DFT results

Compound & Case & Functional & Remark & Binding energy (positive if bound) relative to interstitial H 4.1 Å into the amorphous SiO2 (Fermi level at the VBM of Si) [eV] & Binding energy (positive if bound) relative to interstitial H 4.1 Å into the amorphous SiO2 (Fermi level at mid-gap of Si) [eV] & Binding energy (positive if bound) relative to interstitial H 4.1 Å into the amorphous SiO2 (Fermi level at the CBM of Si) [eV] \\
\hline
O dangling bond (backed by one Si) with added H near the interface of SiO2 on Si(110) (model 2) & 3.6 Å into the amorphous SiO2 from interface 2 & DFT-r2SCAN & one site in one model; a lower structure may be missing; the same calculation in HSE06 missed its lab check & 3.48 & 3.48 & 3.37 \\